DFT results

According to LDA, the (100) surface plane of CaGeIr2Si (space group No. 107) (8.2 Å thick) has a density of states N(E) averaged over approximately EF ± 0.2 eV of 0.403 states/eV per atom.